Task: estimate the revPBE result for Mg2TiGeO6 (space group R3) (remark: doubtful: it includes the strain energy of another functional's geometry).
Answer: formation energy -2.35 eV/atom

Q: What does PET-MAD-S 1.6+D3(BJ) (machine-learned potential) give for the (1 1 0) surface plane of CsKF2 (space group P4/mmm) (5.7 Å film)?
A: The surface energy is 0.19 J/m2.

Q: What does HSE06@PBE give for a 2D sheet of ZnGeCl6 (space group C2) (2 layers)?
A: The calculated smallest direct gap is 3.972 eV.

Q: What does PBE+D3(BJ) give for the Al_{Si} defect (site 1 of 4) in GeSi2N4 (space group Pm) (1 in 12) (remark: doubtful: it includes the strain energy of another functional's geometry)?
A: The substitution energy is 1.13 eV.

Q: What does r2SCAN+D3(BJ) give for the (0 0 1) surface plane of CuZn2As2O8 (space group P-1) (18.8 Å film)?
A: The ionization energy is 7.63 eV.

Q: What does HSE06 give for the (0 0 1) surface plane of KSbO2 (space group C2/c) (4.6 Å film)?
A: The calculated band gap is 3.33 eV.

Q: What does GGA-PBE give for CuAgCd (space group Cmcm)?
A: The volume is 17.4 Å³/atom.

Q: What does GGA-PBEsol give for NaScZn4N4 (space group P2/m)?
A: The bulk modulus is 131 GPa.

Task: estimate the LDA result for the F_{O} defect (next to 3 Mg and 1 Ti) in Mg2TiO4 (magnesium orthotitanate) (space group P4122) (1 in 16).
Answer: lattice constant a 5.926 Å, lattice constant c 8.337 Å, mean distance from the doped site to its 4 nearest neighbours 2.112 Å and change in volume per atom 0.608 %

Q: What does GGA-PBEsol give for In2GaAlSb4 (space group R3m)?
A: The lattice constant a is 4.479 Å and the lattice constant c is 43.87 Å.

Task: estimate the GGA-PBE result for Tl3SbS4 (space group I-43m).
Answer: formation energy -0.28 eV/atom

Q: What does HSE06@PBE give for wurtzite gallium nitride (space group P63mc)?
A: The calculated smallest direct gap is 3.194 eV.
Experimentally, GaN (P63mc) has a band gap of 3.4 eV (wurtzite, at Γ).